{"compound": "ordered Sb2S1.5Te1.5", "space_group": "Cm", "system": "isolated sheet, 1L", "method": "PBE+D3(BJ)", "average nearest-neighbor distance [Å]": 2.754, "thickness t measured between outermost atomic centres [Å]": 7.342, "lattice parameter along the a axis [Å]": 4.058, "unit cell dimension b [Å]": 7.017}
{"compound": "Al4P2AsSb", "space_group": "Cm", "system": "(010) surface plane, d_slab = 8.1 Å", "method": "PBE", "average nearest-neighbor distance [Å]": 2.409, "height difference between the highest and lowest nuclei in the film [Å]": 7.238, "shortest interatomic distance [Å]": 2.339}
{"compound": "half-Heusler NiMnSb", "space_group": "F-43m", "system": "(110) surface, 8.3 Å film", "method": "PBE", "average nearest-neighbor distance [Å]": 2.492, "height difference between the highest and lowest nuclei in the film [Å]": 6.487, "shortest interatomic distance [Å]": 2.397}
{"compound": "NbTiO4", "space_group": "I-4m2", "system": "(100) surface plane, d_slab = 3.9 Å", "method": "PBE", "average nearest-neighbor distance [Å]": 1.882, "height difference between the highest and lowest nuclei in the film [Å]": 2.349, "shortest interatomic distance [Å]": 1.800}
{"compound": "beta-AgMgSb", "space_group": "P4/nmm", "system": "(100) surface, 6.7 Å film", "method": "PBE", "average nearest-neighbor distance [Å]": 2.761, "height difference between the highest and lowest nuclei in the film [Å]": 5.499, "shortest interatomic distance [Å]": 2.692}
{"compound": "Ga2AsI", "space_group": "Cm", "system": "sheet, 2 layers", "method": "r²SCAN+D3(BJ)", "average nearest-neighbor distance [Å]": 2.526, "thickness t measured between outermost atomic centres [Å]": 13.37, "average spacing between neighboring layers [Å]": 7.591}
{"compound": "beta1-ZnNi", "system": "(110) surface plane, d_slab = 5.8 Å", "method": "PBE", "average nearest-neighbor distance [Å]": 2.477, "height difference between the highest and lowest nuclei in the film [Å]": 3.999, "shortest interatomic distance [Å]": 2.421}
{"compound": "CdHg2Zn3Se6", "space_group": "Cm", "system": "(010) surface, 19.0 Å film", "method": "PBE", "average nearest-neighbor distance [Å]": 2.515, "height difference between the highest and lowest nuclei in the film [Å]": 17.60, "shortest interatomic distance [Å]": 2.424}
{"compound": "ordered Sb2S1.5Se1.5", "space_group": "Pm", "system": "isolated sheet, 1L", "method": "PBE+D3(BJ)", "average nearest-neighbor distance [Å]": 2.595, "thickness t measured between outermost atomic centres [Å]": 6.582, "lattice parameter along the a axis [Å]": 3.904, "unit cell dimension b [Å]": 9.264}
{"compound": "TaTiSiGe", "space_group": "Pmn2_1", "system": "(100) surface plane, d_slab = 3.5 Å", "method": "PBE", "average nearest-neighbor distance [Å]": 2.571, "height difference between the highest and lowest nuclei in the film [Å]": 2.162, "shortest interatomic distance [Å]": 2.545}
{"compound": "GaInS2Te", "space_group": "Imm2", "system": "(010) surface plane, d_slab = 15.0 Å", "method": "r²SCAN", "average nearest-neighbor distance [Å]": 2.408, "height difference between the highest and lowest nuclei in the film [Å]": 15.65, "shortest interatomic distance [Å]": 2.238}
{"compound": "CoCu", "space_group": "P2/m", "system": "(001) surface, 6.1 Å film", "method": "PBEsol", "average nearest-neighbor distance [Å]": 2.408, "height difference between the highest and lowest nuclei in the film [Å]": 4.173, "shortest interatomic distance [Å]": 2.369}
{"compound": "TaZrC2", "space_group": "R-3m", "system": "(11-20) surface plane, d_slab = 6.4 Å", "method": "PBEsol", "average nearest-neighbor distance [Å]": 2.118, "height difference between the highest and lowest nuclei in the film [Å]": 4.740, "shortest interatomic distance [Å]": 2.044}
{"compound": "Al2Ba3Si2", "space_group": "Immm", "system": "(100) surface plane, d_slab = 10.6 Å", "method": "PBEsol", "average nearest-neighbor distance [Å]": 2.898, "height difference between the highest and lowest nuclei in the film [Å]": 9.242, "shortest interatomic distance [Å]": 2.403}
{"compound": "rutile WO2", "space_group": "P4_2/mnm", "system": "(100) surface plane, d_slab = 10.0 Å", "method": "PBE", "average nearest-neighbor distance [Å]": 1.941, "height difference between the highest and lowest nuclei in the film [Å]": 10.07, "shortest interatomic distance [Å]": 1.879}
{"compound": "ZrRuNiSi2", "space_group": "I-4m2", "system": "(100) surface, 5.8 Å film", "method": "PBE", "average nearest-neighbor distance [Å]": 2.405, "height difference between the highest and lowest nuclei in the film [Å]": 4.112, "shortest interatomic distance [Å]": 2.265}
{"compound": "Hg2GeO4", "space_group": "Fddd", "system": "isolated sheet, 1L", "method": "PBE+D3(BJ)", "average nearest-neighbor distance [Å]": 1.840, "thickness t measured between outermost atomic centres [Å]": 2.259, "lattice parameter along the a axis [Å]": 5.693, "unit cell dimension b [Å]": 11.51}
{"compound": "L10 FeNi", "space_group": "P4/mmm", "system": "(101) surface plane, d_slab = 12.3 Å", "method": "PBE", "average nearest-neighbor distance [Å]": 2.485, "height difference between the highest and lowest nuclei in the film [Å]": 10.23, "shortest interatomic distance [Å]": 2.475}
{"compound": "ordered Sn0.6Ge0.4", "space_group": "P4/mbm", "system": "(100) surface plane, d_slab = 4.0 Å", "method": "PBE", "average nearest-neighbor distance [Å]": 2.962, "height difference between the highest and lowest nuclei in the film [Å]": 2.465, "shortest interatomic distance [Å]": 2.859}
{"compound": "Hf2ZrSe6", "space_group": "C2/m", "system": "sheet, 1 layer", "method": "PBE+D3(BJ)", "average nearest-neighbor distance [Å]": 2.673, "thickness t measured between outermost atomic centres [Å]": 3.183, "lattice parameter along the a axis [Å]": 3.741, "unit cell dimension b [Å]": 19.41}
{"compound": "β-NaS", "system": "(11-20) surface plane, d_slab = 4.5 Å", "method": "PBE", "average nearest-neighbor distance [Å]": 2.440, "height difference between the highest and lowest nuclei in the film [Å]": 2.417, "shortest interatomic distance [Å]": 2.156}
{"compound": "1T-RhTe2", "space_group": "P-3m1", "system": "(10-10) surface, 6.8 Å film", "method": "PBEsol", "average nearest-neighbor distance [Å]": 2.588, "height difference between the highest and lowest nuclei in the film [Å]": 5.202, "shortest interatomic distance [Å]": 2.571}
{"compound": "Sc4AlN5", "space_group": "C2/m", "system": "(110) surface, 8.8 Å film", "method": "PBEsol", "average nearest-neighbor distance [Å]": 2.029, "height difference between the highest and lowest nuclei in the film [Å]": 7.971, "shortest interatomic distance [Å]": 1.859}
{"compound": "TiGeO4", "space_group": "P2_1/c", "system": "(001) surface plane, d_slab = 4.9 Å", "method": "PBEsol", "average nearest-neighbor distance [Å]": 1.800, "height difference between the highest and lowest nuclei in the film [Å]": 3.991, "shortest interatomic distance [Å]": 1.783}
{"compound": "BiSbSe3", "space_group": "Cc", "system": "(010) surface plane, d_slab = 14.9 Å", "method": "PBEsol", "average nearest-neighbor distance [Å]": 2.685, "height difference between the highest and lowest nuclei in the film [Å]": 13.18, "shortest interatomic distance [Å]": 2.589}
{"compound": "InYN2", "space_group": "P4/mmm", "system": "(110) surface plane, d_slab = 11.9 Å", "method": "PBEsol", "average nearest-neighbor distance [Å]": 2.326, "height difference between the highest and lowest nuclei in the film [Å]": 9.542, "shortest interatomic distance [Å]": 2.279}
{"compound": "CoZn", "space_group": "P-6m2", "system": "(11-20) surface, 3.8 Å film", "method": "PBEsol", "average nearest-neighbor distance [Å]": 2.363, "height difference between the highest and lowest nuclei in the film [Å]": 2.725, "shortest interatomic distance [Å]": 2.156}
{"compound": "CdAgLi2", "space_group": "F-43m", "system": "(110) surface plane, d_slab = 6.9 Å", "method": "PBEsol", "average nearest-neighbor distance [Å]": 2.696, "height difference between the highest and lowest nuclei in the film [Å]": 4.584, "shortest interatomic distance [Å]": 2.645}
{"compound": "Al", "system": "(311) film, about 11 Å thick, with Ti for the outermost Al", "method": "PBEsol", "average nearest-neighbor distance [Å]": 2.709, "thickness t measured between outermost atomic centres [Å]": 9.100, "distance from a substituted site to the nearest host atom in the film [Å]": 2.665}
{"compound": "In3ScC3", "space_group": "P-6m2", "system": "(11-20) surface plane, d_slab = 9.5 Å", "method": "r²SCAN", "average nearest-neighbor distance [Å]": 2.159, "height difference between the highest and lowest nuclei in the film [Å]": 7.751, "shortest interatomic distance [Å]": 2.098}
{"compound": "PtTiSi", "space_group": "Pnma", "system": "(010) surface plane, d_slab = 9.4 Å", "method": "PBEsol", "average nearest-neighbor distance [Å]": 2.448, "height difference between the highest and lowest nuclei in the film [Å]": 7.927, "shortest interatomic distance [Å]": 2.332}
{"compound": "BiSbSeTe2", "space_group": "R3m", "system": "isolated sheet, 3-layer stack", "method": "PBE+D3(BJ)", "average nearest-neighbor distance [Å]": 3.009, "thickness t measured between outermost atomic centres [Å]": 26.89, "average spacing between neighboring layers [Å]": 9.876}